Within r2SCAN+rVV10, Na₁₅Sn₄ReO₁₈F₂ in P1̄ is found to have a B0 of 78 GPa.

Within r2SCAN, CuMn₂AlTe₄ in I4̄2m is found to have a B0 of 47 GPa.

AlTi₃O₆ in P2₁/c was studied in r2SCAN, where its B0 equals 234 GPa.

Mn₃GeB in Pm3̄m was studied in r2SCAN, where its B0 equals 69 GPa.